Simulation summary

crystal  symmetry  system  method  remark  ordinary weak-field Hall coefficient at 295 K (negative if electron-like) (field along a) [×10⁻¹⁰ m³/C]  ordinary weak-field Hall coefficient at 295 K (negative if electron-like) (field along c) [×10⁻¹⁰ m³/C]  ordinary weak-field Hall coefficient at 295 K (negative if electron-like) (averaged over directions) [×10⁻¹⁰ m³/C]
hexagonal YPtIn  P$\bar{6}$2m, hexagonal  after r2SCAN structural relaxation  HSE06 + Boltzmann transport with a constant mean free path  the same calculation in r2SCAN missed its lab check; so anisotropic that a polycrystal's value can lie far from the mean  2.10  9.34  4.51